Calculated properties

* ScRuPtGa [F-43m]: r2SCAN meta-GGA Fermi-level density of states g(E_F) in the presence of SOC 0.10 per eV per atom